DFT results

ordered Ta1.5Nb0.5S5 in #1 / PET-OMAD-S (machine-learned potential) / speed of sound (shear waves, polycrystal) 2.334 km s⁻¹ / θD from the mean sound velocity 281.4 K
TaMoRhCo in Fmmm / HSE / speed of sound (shear waves, polycrystal) 2.694 km s⁻¹ / θD from the mean sound velocity 373.6 K
CoRuPt2Ni3 in #44 / PET-OMat-S (machine-learned potential) / speed of sound (shear waves, polycrystal) 2.645 km s⁻¹ / θD from the mean sound velocity 376.8 K
Bi6SbAs3Se4 in #1 / PET-MAD-S 1.6 (machine-learned potential) / speed of sound (shear waves, polycrystal) 1.400 km s⁻¹ / θD from the mean sound velocity 149.6 K
Zn5HgS6 in P1 / r2SCAN+D3(BJ) / speed of sound (shear waves, polycrystal) 2.623 km s⁻¹ / θD from the mean sound velocity 331.1 K
Y2Sc4InGaC2 in I4/mmm / PET-OMAD-S (machine-learned potential) / speed of sound (shear waves, polycrystal) 3.968 km s⁻¹ / θD from the mean sound velocity 483.4 K
La2YB6 in R-3m / PET-OMat-S (machine-learned potential) / speed of sound (shear waves, polycrystal) 4.379 km s⁻¹ / θD from the mean sound velocity 603.7 K
Bi5As3Te6 in Pm / PET-OMat-S+D3(BJ) (machine-learned potential) / speed of sound (shear waves, polycrystal) 1.528 km s⁻¹ / θD from the mean sound velocity 162.8 K
Zr2GaSeS3 in C2/m / PET-OMat-S (machine-learned potential) / speed of sound (shear waves, polycrystal) 2.225 km s⁻¹ / θD from the mean sound velocity 252.8 K
KCaBrI2 in #11 / GGA-PBEsol / speed of sound (shear waves, polycrystal) 1.011 km s⁻¹ / θD from the mean sound velocity 98.23 K
Be2Si2AsP3 in #5 / r²SCAN / speed of sound (shear waves, polycrystal) 5.008 km s⁻¹ / θD from the mean sound velocity 637.1 K
MgCdZn4S2Se4 in #1 / SevenNet-l3i5 (machine-learned potential) / speed of sound (shear waves, polycrystal) 2.068 km s⁻¹ / θD from the mean sound velocity 240.2 K
Cs3AlGa2Bi3H3 in #146 / r²SCAN / speed of sound (shear waves, polycrystal) 1.630 km s⁻¹ / θD from the mean sound velocity 172.9 K
ordered Ta0.75Nb0.25Co3 in #229 / MACE-MPA-0 (machine-learned potential) / speed of sound (shear waves, polycrystal) 3.181 km s⁻¹ / θD from the mean sound velocity 459.2 K
Rb6TaNbSe6Te2 in #8 / PET-OMAD-S+D3(BJ) (machine-learned potential) / speed of sound (shear waves, polycrystal) 1.374 km s⁻¹ / θD from the mean sound velocity 141.3 K
BaSrH2Br4 in #6 / PET-OMAD-S+D3(BJ) (machine-learned potential) / speed of sound (shear waves, polycrystal) 1.538 km s⁻¹ / θD from the mean sound velocity 173.6 K
La4H11F in #8 / PET-MAD-S 1.6 (machine-learned potential) / speed of sound (shear waves, polycrystal) 2.922 km s⁻¹ / θD from the mean sound velocity 415.5 K
Cu2HgSiTe2S2 in #42 / PET-OMAD-S (machine-learned potential) / speed of sound (shear waves, polycrystal) 1.819 km s⁻¹ / θD from the mean sound velocity 214.2 K
Pb3STeSe in C2/m / r²SCAN / speed of sound (shear waves, polycrystal) 1.849 km s⁻¹ / θD from the mean sound velocity 196.6 K
Hf5Zr3Pt2Cu2 in #8 / MACE-MPA-0 (machine-learned potential) / speed of sound (shear waves, polycrystal) 2.066 km s⁻¹ / θD from the mean sound velocity 256.9 K
ReWCr10 in #2 / PET-OMat-S (machine-learned potential) / speed of sound (shear waves, polycrystal) 3.443 km s⁻¹ / θD from the mean sound velocity 494.5 K
Tl2O6BrCl in #160 / BEEF-vdW / speed of sound (shear waves, polycrystal) 1.094 km s⁻¹ / θD from the mean sound velocity 132.6 K
SrCaIn2Al2Te4Se4 in #3 / PET-MAD-S 1.6+D3(BJ) (machine-learned potential) / speed of sound (shear waves, polycrystal) 1.843 km s⁻¹ / θD from the mean sound velocity 195.3 K
PtZn5Co3 in #44 / PET-OMat-S (machine-learned potential) / speed of sound (shear waves, polycrystal) 2.166 km s⁻¹ / θD from the mean sound velocity 308.2 K